crystal	space group	theory	result
La2SbO5F	P21/c	DFT (r2SCAN)	mean atoms-in-molecules (AIM) basin volume for La 17.5 Å3; mean atoms-in-molecules (AIM) basin volume for Sb 9.0 Å3; mean atoms-in-molecules (AIM) basin volume for O 13.1 Å3; mean atoms-in-molecules (AIM) basin volume for F 12.4 Å3
Nb6ZnIn	Cmmm	DFT (r2SCAN)	mean atoms-in-molecules (AIM) basin volume for Nb 17.6 Å3; mean atoms-in-molecules (AIM) basin volume for Zn 16.5 Å3; mean atoms-in-molecules (AIM) basin volume for In 20.7 Å3
BaMgGa	P-62m	DFT (r2SCAN)	mean atoms-in-molecules (AIM) basin volume for Ba 30.2 Å3; mean atoms-in-molecules (AIM) basin volume for Mg 14.8 Å3; mean atoms-in-molecules (AIM) basin volume for Ga 46.3 Å3
HfNiCuAl	P-3m1	DFT (r2SCAN)	mean atoms-in-molecules (AIM) basin volume for Hf 13.8 Å3; mean atoms-in-molecules (AIM) basin volume for Ni 18.1 Å3; mean atoms-in-molecules (AIM) basin volume for Cu 17.9 Å3; mean atoms-in-molecules (AIM) basin volume for Al 8.5 Å3
Sr3Mg3Zn8	Immm	DFT (r2SCAN)	mean atoms-in-molecules (AIM) basin volume for Sr 19.7 Å3; mean atoms-in-molecules (AIM) basin volume for Mg 13.0 Å3; mean atoms-in-molecules (AIM) basin volume for Zn 26.0 Å3
Ca4H6O	P42/nmc	DFT (r2SCAN)	mean atoms-in-molecules (AIM) basin volume for Ca 13.8 Å3; mean atoms-in-molecules (AIM) basin volume for O 20.1 Å3; mean atoms-in-molecules (AIM) basin volume for H 13.7 Å3
IrZn6	Fm-3m	DFT (r2SCAN)	mean atoms-in-molecules (AIM) basin volume for Ir 20.0 Å3; mean atoms-in-molecules (AIM) basin volume for Zn 14.1 Å3
Fr2CuScCl6	Fm-3m	r²SCAN+rVV10	mean atoms-in-molecules (AIM) basin volume for Fr 36.7 Å3; mean atoms-in-molecules (AIM) basin volume for Cu 12.8 Å3; mean atoms-in-molecules (AIM) basin volume for Sc 9.8 Å3; mean atoms-in-molecules (AIM) basin volume for Cl 27.8 Å3
Ti2Ni2PdPtAl2	P-4m2	DFT (r2SCAN)	mean atoms-in-molecules (AIM) basin volume for Ti 9.4 Å3; mean atoms-in-molecules (AIM) basin volume for Ni 15.6 Å3; mean atoms-in-molecules (AIM) basin volume for Pd 21.7 Å3; mean atoms-in-molecules (AIM) basin volume for Pt 24.9 Å3; mean atoms-in-molecules (AIM) basin volume for Al 7.2 Å3
MgAu3In	P21/m	DFT (r2SCAN)	mean atoms-in-molecules (AIM) basin volume for Mg 5.9 Å3; mean atoms-in-molecules (AIM) basin volume for Au 25.1 Å3; mean atoms-in-molecules (AIM) basin volume for In 20.2 Å3
Sr2CaSnSe4	P2/m	r²SCAN+rVV10	mean atoms-in-molecules (AIM) basin volume for Sr 19.3 Å3; mean atoms-in-molecules (AIM) basin volume for Ca 14.3 Å3; mean atoms-in-molecules (AIM) basin volume for Sn 24.0 Å3; mean atoms-in-molecules (AIM) basin volume for Se 37.9 Å3
Sr2Pt4Bi3Sb	P-4m2	r²SCAN+rVV10	mean atoms-in-molecules (AIM) basin volume for Sr 20.0 Å3; mean atoms-in-molecules (AIM) basin volume for Pt 26.8 Å3; mean atoms-in-molecules (AIM) basin volume for Bi 25.2 Å3; mean atoms-in-molecules (AIM) basin volume for Sb 25.1 Å3